formula  space group  case  theory  remark  result
gallium zinc oxide (amorphous, 1 Ga per 5 Zn)  -  O atom (bonded to 1 Ga and 2 Zn; 3.04 Å from the defect) at interstitial H (charge -1; as H on metal; nearest metals Zn at 1.6 Å, Zn at 1.7 Å, Zn at 2.5 Å, Zn at 3.0 Å and Ga at 3.0 Å)  DFT-r2SCAN  such values missed their lab check; a learned potential made the glass; usually not the lowest form at this charge; includes a lasting rearrangement of the glass  quadrupole coupling C_Q of ¹⁷O 4.41 MHz; field-gradient asymmetry η 0.45
zinc-blende BP  F-43m  H on P's site, charge +2, H relaxed off the site, no free-carrier scattering, 1e20 defects/cm³  r2SCAN + T-matrix and Boltzmann transport  this method missed its lab check on dopants that give free carriers  lattice thermal conductivity at 200 K 210 W/(m K); lattice thermal conductivity at 400 K 108 W/(m K); lattice thermal conductivity at 600 K 81.5 W/(m K)